Formula	Case	Theory	Result
[Y(HO2)(OH)(H2O)5]⁺ in aqueous solution	distorted dodecahedral, singlet, ligand bound by 1 O and 1 OH, protonated at coordinated O; ligand, in any protonation state: peroxide	ωB97M-V/SMD//B3LYP-D4 with no outer waters	HOMO energy -9.677 eV; LUMO energy (may be a diffuse state) 0.448 eV; continuum solvation energy -401.8 kJ/mol; dipole moment (about the center of mass) 5.70 D
[Fe(NH2OH)2(H2O)4]2+ (solvent: water)	octahedral, quintet, ligand bound by 2 O on N, protonated at amine N ×2; ligand, in any protonation state: hydroxylamine	ωB97M-V/SMD//B3LYP-D4 with no outer waters	HOMO energy -8.483 eV; LUMO energy (may be a diffuse state) 0.425 eV; continuum solvation energy -846.6 kJ/mol; dipole moment (about the center of mass) 6.06 D
[TiO(C2H6O7P2)(H2O)3] in water	distorted octahedral, singlet, ligand bound by 2 phosphoryl O, protonated at alcohol O and phosphoryl O ×2; ligand, in any protonation state: 1-hydroxyethane-1,1-diphosphonate	ωB97M-V/SMD//B3LYP-D4 with no outer waters	HOMO energy -9.855 eV; LUMO energy (may be a diffuse state) 0.369 eV; continuum solvation energy -265.5 kJ/mol; dipole moment 19.14 D
[Ni(CHN4)(H2O)5]⁺ in aqueous solution	octahedral, triplet, ligand bound by 1 ring N; ligand, in any protonation state: tetrazolate	ωB97M-V/SMD//B3LYP-D4 with no outer waters	HOMO energy -10.288 eV; LUMO energy (may be a diffuse state) 0.518 eV; continuum solvation energy -351.5 kJ/mol; dipole moment (about the center of mass) 11.73 D
[Co(C2H3N3)(OH)(H2O)4]2+ (solvent: water)	octahedral, singlet, ligand bound by 1 ring N, protonated at ring N; ligand, in any protonation state: 1,2,4-triazole	ωB97M-V/SMD//B3LYP-D4 with no outer waters	HOMO energy -10.660 eV; LUMO energy (may be a diffuse state) -0.471 eV; continuum solvation energy -855.1 kJ/mol; dipole moment (about the center of mass) 5.46 D
aqueous [TiF4(H2O)2]⁻	octahedral, doublet	ωB97M-V/SMD//B3LYP-D4 with no outer waters	HOMO energy -7.093 eV; LUMO energy (may be a diffuse state) 0.691 eV; continuum solvation energy -374.7 kJ/mol; dipole moment (about the center of mass) 14.49 D
aqueous-phase [TeO(C2O4)(OH)3]−	distorted octahedral, singlet, ligand bound by 2 carboxyl O; ligand, in any protonation state: oxalate	ωB97M-V/SMD//B3LYP-D4 with no outer waters	HOMO energy -10.585 eV; LUMO energy (may be a diffuse state) -0.659 eV; continuum solvation energy -264.3 kJ/mol; dipole moment (about the center of mass) 7.85 D
[Fe(NCS)(H2O)5]2+ (solvent: water)	octahedral, sextet, ligand bound by 1 N; ligand, in any protonation state: thiocyanate	ωB97M-V/SMD//B3LYP-D4 with no outer waters	HOMO energy -9.493 eV; LUMO energy (may be a diffuse state) -2.522 eV; continuum solvation energy -946.6 kJ/mol; dipole moment (about the center of mass) 22.84 D
aqueous-phase H2P2O7²⁻	singlet, protonated at phosphoryl O ×2; ligand, in any protonation state: pyrophosphate	ωB97M-V/SMD//B3LYP-D4 with no outer waters	HOMO energy -9.952 eV; LUMO energy (may be a diffuse state) 0.912 eV; continuum solvation energy -898.4 kJ/mol; dipole moment (about the center of mass) 10.64 D
[Mn(C3H4N2)(OH)(H2O)4]⁺ in aqueous solution	octahedral, sextet, ligand bound by 1 ring N, protonated at ring N; ligand, in any protonation state: pyrazole	ωB97M-V/SMD//B3LYP-D4 with no outer waters	HOMO energy -8.633 eV; LUMO energy (may be a diffuse state) 0.452 eV; continuum solvation energy -310.7 kJ/mol; dipole moment (about the center of mass) 10.19 D
aqueous [Ru(NO2)(H2O)5]²⁺	octahedral, doublet, ligand bound by 1 N; ligand, in any protonation state: nitrite	ωB97M-V/SMD//B3LYP-D4 with no outer waters	HOMO energy -10.700 eV; LUMO energy (may be a diffuse state) -1.780 eV; continuum solvation energy -1028.2 kJ/mol; dipole moment (about the center of mass) 15.87 D
aqueous-phase [Te(C3H2O4)(OH)5]−	octahedral, singlet, ligand bound by 1 carboxyl O; ligand, in any protonation state: malonate	ωB97M-V/SMD//B3LYP-D4 with no outer waters	HOMO energy -9.853 eV; LUMO energy (may be a diffuse state) -0.581 eV; continuum solvation energy -302.6 kJ/mol; dipole moment (about the center of mass) 17.71 D
[Ti(C4H6NO4)(OH)3(H2O)] in water	distorted octahedral, singlet, ligand bound by 1 amine N and 1 carboxyl O, protonated at carboxyl O; ligand, in any protonation state: L-aspartate	ωB97M-V/SMD//B3LYP-D4 with no outer waters	HOMO energy -10.288 eV; LUMO energy (may be a diffuse state) 0.575 eV; continuum solvation energy -201.9 kJ/mol; dipole moment 17.52 D
[Ti(PO4)(OH)3(H2O)]²⁻ dissolved in water	distorted octahedral, singlet, ligand bound by 2 phosphoryl O; ligand, in any protonation state: phosphate	ωB97M-V/SMD//B3LYP-D4 with no outer waters	HOMO energy -9.478 eV; LUMO energy (may be a diffuse state) 0.842 eV; continuum solvation energy -881.9 kJ/mol; dipole moment (about the center of mass) 9.51 D
[HfF4(H2O)2] in water	six-coordinate octahedral, total spin 0	ωB97M-V/SMD//B3LYP-D4 with no outer waters	HOMO energy -12.626 eV; LUMO energy (may be a diffuse state) 0.622 eV; continuum solvation energy -152.1 kJ/mol; dipole moment 13.21 D
[Cu(C2H8N2)(H2O)3]2+ (solvent: water)	square pyramidal, doublet, ligand bound by 2 amine N; ligand, in any protonation state: ethylenediamine	ωB97M-V/SMD//B3LYP-D4 with no outer waters	HOMO energy -10.313 eV; LUMO energy (may be a diffuse state) -0.760 eV; continuum solvation energy -863.6 kJ/mol; dipole moment (about the center of mass) 2.38 D
[Ge(C3H2O4)2(H2O)2] in water	octahedral, singlet, ligand bound by 4 carboxyl O; ligand, in any protonation state: malonate	ωB97M-V/SMD//B3LYP-D4 with no outer waters	HOMO energy -10.480 eV; LUMO energy (may be a diffuse state) 0.508 eV; continuum solvation energy -243.4 kJ/mol; dipole moment 15.69 D
hydrated HS2O3⁻ ion in solution	singlet, protonated at S; ligand, in any protonation state: thiosulfate	ωB97M-V/SMD//B3LYP-D4 with no outer waters	HOMO energy -9.504 eV; LUMO energy (may be a diffuse state) 0.735 eV; continuum solvation energy -255.0 kJ/mol; dipole moment (about the center of mass) 4.81 D
[IrCl3(H2O)3]⁺ in aqueous solution	geometry: octahedral, multiplicity: 2	ωB97M-V/SMD//B3LYP-D4 with no outer waters	HOMO energy -10.285 eV; LUMO energy (may be a diffuse state) -3.486 eV; continuum solvation energy -391.3 kJ/mol; dipole moment (about the center of mass) 16.94 D
aqueous-phase C5H7NO4²⁻	singlet; ligand, in any protonation state: L-glutamate	ωB97M-V/SMD//B3LYP-D4 with no outer waters	HOMO energy -8.970 eV; LUMO energy (may be a diffuse state) 1.193 eV; continuum solvation energy -866.5 kJ/mol; dipole moment (about the center of mass) 11.01 D
[Co(CH2N5)(H2O)5]⁺ in aqueous solution	octahedral, quartet, ligand bound by 1 ring N; ligand, in any protonation state: 5-aminotetrazolate	ωB97M-V/SMD//B3LYP-D4 with no outer waters	HOMO energy -9.350 eV; LUMO energy (may be a diffuse state) 0.487 eV; continuum solvation energy -404.5 kJ/mol; dipole moment (about the center of mass) 19.03 D
aqueous [Ta(C2H3O2)2(OH)3]	distorted pentagonal bipyramidal, singlet, ligand bound by 4 carboxyl O; ligand, in any protonation state: acetate	ωB97M-V/SMD//B3LYP-D4 with no outer waters	HOMO energy -11.256 eV; LUMO energy (may be a diffuse state) 0.699 eV; continuum solvation energy -76.2 kJ/mol; dipole moment 5.01 D
[Ga(C4H4O6)(H2O)4]⁺ in aqueous solution	octahedral, singlet, ligand bound by 1 alcohol O and 1 carboxyl O, protonated at alcohol O and carboxyl O; ligand, in any protonation state: L-tartrate	ωB97M-V/SMD//B3LYP-D4 with no outer waters	HOMO energy -9.884 eV; LUMO energy (may be a diffuse state) 0.336 eV; continuum solvation energy -544.3 kJ/mol; dipole moment (about the center of mass) 25.44 D
aqueous-phase [As(HPO4)(OH)4]−	trigonal bipyramidal, singlet, ligand bound by 1 phosphoryl O, protonated at phosphoryl O; ligand, in any protonation state: phosphate	ωB97M-V/SMD//B3LYP-D4 with no outer waters	HOMO energy -10.300 eV; LUMO energy (may be a diffuse state) 0.549 eV; continuum solvation energy -330.3 kJ/mol; dipole moment (about the center of mass) 12.97 D
[ZnCl(H2O)5]⁺ in aqueous solution	six-coordinate octahedral, total spin 0	ωB97M-V/SMD//B3LYP-D4 with no outer waters	HOMO energy -10.096 eV; LUMO energy (may be a diffuse state) 0.462 eV; continuum solvation energy -347.7 kJ/mol; dipole moment (about the center of mass) 10.51 D
[SeO2(OH)2] in water	T-4 geometry, singlet spin state	ωB97M-V/SMD//B3LYP-D4 with no outer waters	HOMO energy -11.801 eV; LUMO energy (may be a diffuse state) 0.148 eV; continuum solvation energy -98.6 kJ/mol; dipole moment 6.84 D
[Ce(NH3)(OH)(H2O)6]2+ (solvent: water)	distorted square antiprismatic, doublet	ωB97M-V/SMD//B3LYP-D4 with no outer waters	HOMO energy -8.584 eV; LUMO energy (may be a diffuse state) 0.229 eV; continuum solvation energy -920.8 kJ/mol; dipole moment (about the center of mass) 12.03 D
[VF7]²⁻ dissolved in water	pentagonal dipyramidal, spin singlet	ωB97M-V/SMD//B3LYP-D4 with no outer waters	HOMO energy -10.621 eV; LUMO energy (may be a diffuse state) -1.647 eV; continuum solvation energy -845.0 kJ/mol; dipole moment (about the center of mass) 0.01 D
aqueous [Cr(C2H3N3)(H2O)5]³⁺	octahedral, quartet, ligand bound by 1 ring N, protonated at ring N; ligand, in any protonation state: 1,2,4-triazole	ωB97M-V/SMD//B3LYP-D4 with no outer waters	HOMO energy -10.960 eV; LUMO energy (may be a diffuse state) -0.473 eV; continuum solvation energy -1868.9 kJ/mol; dipole moment (about the center of mass) 15.77 D
[Fe(C2H6O7P2)(OH)(H2O)3] in water	octahedral, sextet, ligand bound by 2 phosphoryl O, protonated at alcohol O and phosphoryl O ×2; ligand, in any protonation state: 1-hydroxyethane-1,1-diphosphonate	ωB97M-V/SMD//B3LYP-D4 with no outer waters	HOMO energy -10.028 eV; LUMO energy (may be a diffuse state) -1.019 eV; continuum solvation energy -232.7 kJ/mol; dipole moment 19.74 D
[Mn(SO4)(H2O)5] in water	octahedral, sextet, ligand bound by 1 sulfuryl O; ligand, in any protonation state: sulfate	ωB97M-V/SMD//B3LYP-D4 with no outer waters	HOMO energy -9.227 eV; LUMO energy (may be a diffuse state) 0.468 eV; continuum solvation energy -353.0 kJ/mol; dipole moment 29.14 D
aqueous-phase [B(C6H4O2)(OH)2]−	tetrahedral, singlet, ligand bound by 2 phenolic O; ligand, in any protonation state: catecholate	ωB97M-V/SMD//B3LYP-D4 with no outer waters	HOMO energy -7.677 eV; LUMO energy (may be a diffuse state) 0.844 eV; continuum solvation energy -255.1 kJ/mol; dipole moment (about the center of mass) 6.73 D